Compound & Space group & Case & Method & Remark & Result & lab value \\
\hline
downeyite (selenium(IV) oxide) & - & at 3 GPa & rev-vdW-DF2 & - & onset of strong absorption (10 per μm) 3.718 eV; reflectance at 589 nm 17.48 %; refractive index at 589 nm 2.437; extinction coefficient at 589 nm 0.000; refractive index at 193 nm 1.718; extinction coefficient at 193 nm 1.590 & SeO2 (P42/mbc) at ambient pressure: refractive index = 1.76 (at 589 nm) \\
WPd$_{6}$Ga & No. 123 & +2% biaxial strain in the (100) plane, other dimensions held & MACE-MPA-0 (machine-learned potential) & - & energy relative to the unstrained cell 13.88 meV/atom; mean in-plane stress, positive in tension 6.908 GPa & - \\
C11b Ti$_{2}$Pd & - & +2.25% shear strain between [100] and [001] & BEEF-vdW & - & density of states within about 0.2 eV of the Fermi level 0.696 states/eV per atom; mean Fermi velocity 3.832 10⁵ m/s; energy relative to the unstrained cell 2.099 meV/atom; shear stress 1.882 GPa & - \\
ZrNiSi$_{3}$ & No. 65 & - & vdW-DF-cx & doubtful: it includes the strain energy of another functional's geometry & formation energy -0.65 eV per atom & - \\